Computed values

Task: estimate the r2SCAN with semicore states result for an O atom (bonded to 2 In and 1 Ga at 1.82 to 2.10 Å) in amorphous ternary oxide containing indium and gallium in a mole ratio of 1 to 1 (melt-quench model no. 6, without defects) (remark: such values missed their lab check; a learned potential made the glass).
Answer: ¹⁷O NMR quadrupolar coupling parameter C_Q 4.95 MHz

Q: What does LAK on r2SCAN geometries give for an O atom (bonded to 2 In and 2 Ga; 3.93 Å from the defect) at an O vacancy holding one H (charge +1; as H on metal; the missing O was bonded to 3 In and 1 Ga; nearest metals Ga at 2.0 Å, In at 2.1 Å, In at 2.2 Å, In at 2.4 Å and In at 3.6 Å) in amorphous ternary oxide containing indium and gallium in a mole ratio of 3 to 1 (remark: such values missed their lab check; a learned potential made the glass)?
A: The ¹⁷O NMR quadrupolar coupling parameter C_Q is 1.08 MHz.